Calculated properties

ZrFeCo₄ (F4̄3m, #216), (001) biaxial strain, ε = -3.6% by r²SCAN => net moment 1.44 μB per atom
VTe (Cmcm, #63), (001) biaxial strain, ε = +1% by GGA-PBEsol => net moment 0.00 μB per atom
Na₂PbMnP₂O₈ (P3̄m1, #164) by r²SCAN => net moment 0.36 μB per atom
Sr₂HfNiO₆ (P4/mmm, #123), (110) biaxial strain, ε = -2.25% by HSE => net moment 0.00 μB per atom